DFT results

Within r2SCAN+rVV10, the etch step (*O)3SiCl + HCl(g) + H2O(g) → (*O)2SiCl2 + *OH + H2O(g) (HCl breaking the Si-O back bond, with H2O as the proton's relay) on amorphous SiO2 with 4.1 OH per nm² (at the Si that starts bonded to O at 1.60, O at 1.62, O at 1.64 and Cl at 2.04 Å, whose 1.64 Å bond breaks, 1.45 nm² cell) (remark: one patch of a glass that a learned potential made; one site of one small amorphous model; the reference surface relaxed to a lower form; the surface is metastable, as it has a lower form) is found to have a highest occupied level of the slab (before the step, relative to vacuum) of -8.24 eV, a lowest unoccupied level of the slab (before the step, relative to vacuum) of -2.04 eV and a change in the cell's outward dipole (at the transition state, from the surface before the step) of -0.39 e Å.
Within ωB97M(2) with measured sublimation enthalpies and rev-vdW-DF2's formation energy of the solid, the reaction TiCpCl3(g) + 3/2 [AlI3]2(g) + 9/2 H2(g) → TiAl(s) + AlCp(g) + AlCl3(g) + 9 HI(g) (remark: the same calculation in ωB97M-V missed its lab check) is found to have a reaction enthalpy at 298 K of 11.35 eV.
Within RPBE//rev-vdW-DF2, CH3C(N)NH2 adsorbed on the Al/Co-terminated CoAl(110) surface (remark: the same calculation in rev-vdW-DF2 missed its lab check) is found to have a formation energy (against CH4(g), NH3(g) and H2(g)) of 2.44 eV.
OH(ads) on Al3Sc(111), mixed Al–Sc termination (1.16 nm² cell) was studied in optB88-vdW//rev-vdW-DF2 (remark: not checked against measurements; the surface itself rearranges; at best metastable in rev-vdW-DF2), where its mean formation energy per adsorbate (15.5 per nm², against H2O(g) and H2(g)) equals -1.37 eV.